Simulation summary

ωB97M-V/SMD//B3LYP-D4 with no outer waters gives [Ti(C₂H₆O₇P₂)(H₂O)₄]+ in aqueous media (octahedral, doublet, ligand bound by 2 phosphoryl O, protonated at alcohol O and phosphoryl O ×2; ligand, in any protonation state: 1-hydroxyethane-1,1-diphosphonate) a lowest Ti–O(P) Wiberg bond order of 0.46, a WBI_max(Ti–O_P), ligand phosphoryl O of 0.69, a lowest Ti–OH2 Wiberg bond index of 0.33 and a greatest Ti–Ow Wiberg index among the water ligands of 0.38.